{"formula": "HgAg2GeS3Se", "sg": "Cm", "case": "(010) facet, t_film = 15.9 Å", "xc": "PBEsol", "ionization energy [eV]": 5.95}
{"formula": "YFBr2", "case": "iodine incorporated on the bromine sublattice in a sheet, substituted fraction x = 1/18", "xc": "r2SCAN", "ionization energy [eV]": 7.40}
{"formula": "MgK2GeS4", "sg": "C2", "case": "(100) facet, t_film = 10.6 Å", "xc": "r2SCAN", "ionization energy [eV]": 5.92}
{"formula": "gamma-MnO2", "sg": "C2/m", "case": "(001) facet, t_film = 15.0 Å", "xc": "HSE06", "remark": "not the ground state", "ionization energy [eV]": 8.49}
{"formula": "GaAl3N2P2", "sg": "P3m1", "case": "(11-20) surface, 8.7 Å film", "xc": "LDA", "ionization energy [eV]": 5.28}
{"formula": "palladium tin selenide PdSnSe4", "sg": "C2/m", "case": "nanosheet, 1-layer-thick film", "xc": "SCAN+rVV10", "ionization energy [eV]": 5.88}
{"formula": "LuH2O2Cl", "sg": "P21/m", "case": "(010) surface, 5.2 Å film", "xc": "r2SCAN+D3(BJ)+SOC", "ionization energy [eV]": 7.59}
{"formula": "Cd5S3Se2", "sg": "Cm", "case": "(010) facet, t_film = 8.4 Å", "xc": "r2SCAN", "ionization energy [eV]": 6.14}
{"formula": "magnesium tin oxide MgSnO2", "sg": "Pmm2", "case": "nanosheet, 1-layer-thick film", "xc": "r2SCAN+rVV10", "remark": "doubtful", "ionization energy [eV]": 4.71}
{"formula": "Ge5Si", "sg": "P21/m", "case": "(001) facet, H-terminated 9.7 Å slab", "xc": "optB88-vdW", "ionization energy [eV]": 4.31}
{"formula": "hafnium zirconium titanium selenide Hf3ZrTiSe10", "sg": "Cm", "case": "nanosheet, 1-layer-thick film", "xc": "r2SCAN+D3(BJ)", "ionization energy [eV]": 5.78}
{"formula": "Ga3N2P", "sg": "Imm2", "case": "(100) facet, t_film = 10.2 Å", "xc": "BEEF-vdW", "ionization energy [eV]": 5.69}